Simulation summary

Compound  Case  Theory  Remark  (0/+1) donor level above the valence band [eV]  (0/+1) donor level below the conduction band [eV]
zinc-blende GaAs  gallium-site tungsten (W_Ga)  hybrid DFT (HSE06)  spin-orbit coupling matters here, and is left out; less sure for a partly filled d or f shell  0.89  0.46